Calculated properties

WSnS2Te2 in Imm2, (110) surface, 5.4 Å film by DFT (PBEsol) -> γ_surf 0.29 J/m^2
wilkmanite (Ni3Se4) in C2/m, (001) surface, 15.8 Å film by SevenNet-l3i5 (machine-learned potential) -> γ_surf 0.66 J/m^2
Bi2OSe2 in P4/nmm, (100) surface, 4.0 Å film by DFT (PBEsol) -> γ_surf 0.32 J/m^2
rhombohedral OsPt4 in #166, (10-11) surface, 7.1 Å thick layer by DFT-LDA (remark: doubtful: it includes the strain energy of another functional's geometry) -> γ_surf 2.77 J/m^2
cubic Ta in #229, (110) surface, 11.7 Å thick layer by PW91 (remark: doubtful: it includes the strain energy of another functional's geometry) -> γ_surf 2.30 J/m^2; vs measured: Ta (Im-3m): mean surface energy 2.5 J/m² (solid at melting point)
trigonal Zn2STe in #156, (11-20) surface, 6.1 Å thick layer by PET-OMAD-S (machine-learned potential) -> γ_surf 0.27 J/m^2
delafossite CuYO2 in R-3m, (11-20) surface, 7.0 Å film by r2SCAN+rVV10 (remark: doubtful: it includes the strain energy of another functional's geometry) -> γ_surf 1.25 J/m^2
hexagonal V2WC3 in #190, (10-10) surface, 8.5 Å thick layer by r2SCAN meta-GGA (remark: doubtful: it includes the strain energy of another functional's geometry) -> γ_surf 3.00 J/m^2
rhombohedral PbSnO2 in #160, (11-20) surface, 7.6 Å thick layer by r2SCAN meta-GGA (remark: doubtful: it includes the strain energy of another functional's geometry) -> γ_surf -0.16 J/m^2
L10 NiPt in #123, (110) surface, 5.8 Å thick layer by MEAM (force field) -> γ_surf 2.18 J/m^2
trigonal InGa2AlSb4 in #156, (11-20) surface, 6.6 Å thick layer by DFT-LDA (remark: doubtful: it includes the strain energy of another functional's geometry) -> γ_surf 0.56 J/m^2
AlTaO4 in C2/m, (001) surface, 6.2 Å film by SevenNet-0 (machine-learned potential) -> γ_surf 0.66 J/m^2